Simulation summary

1. Sc3Cu2Zn (P-3m1), neutral O interstitial, 36-atom cell: r2SCAN meta-GGA largest shift of a host atom 0.411 Å
2. tetragonal Ca2ZnSn (P4/mmm), Ca_i^×, 32-atom supercell: r2SCAN meta-GGA largest shift of a host atom 3.025 Å
3. orthorhombic Sr2FeO3 (Immm), Kr_i^×, 30-atom supercell: r2SCAN meta-GGA largest shift of a host atom 2.461 Å
4. tetragonal Yb2SnGe2 (P4/mbm), V_Ge^×, 30-atom supercell: r2SCAN meta-GGA largest shift of a host atom 0.097 Å
5. tetragonal Au2AgCuIn2 (P-4m2), H_i^×, 24-atom supercell: r2SCAN meta-GGA largest shift of a host atom 0.247 Å
6. Mn2BiTe (P-6m2), neutral H interstitial, 32-atom cell: DFT (PBEsol) largest shift of a host atom 0.200 Å
7. SrZnB2O5 (C2), neutral Zn interstitial, 27-atom cell: r2SCAN meta-GGA largest shift of a host atom 1.353 Å
8. Sn5Si2Ge7 (R3m), neutral Ge vacancy (site 2 of 7), 42-atom cell: r2SCAN meta-GGA largest shift of a host atom 2.320 Å
9. trigonal CsAgZrF6 (P312), Ar_i^×, 27-atom supercell: r2SCAN meta-GGA largest shift of a host atom 0.136 Å
10. La2Ir4InAs3 (P-4m2), neutral As interstitial, 30-atom cell: r2SCAN meta-GGA largest shift of a host atom 1.140 Å
11. tetragonal Zr3In2Al (P4/mmm), H_i^×, 24-atom supercell: r2SCAN meta-GGA largest shift of a host atom 0.120 Å
12. tetragonal Y2Au2Sn (P4_2/mnm), Au_i^×, 40-atom supercell: r2SCAN meta-GGA largest shift of a host atom 0.635 Å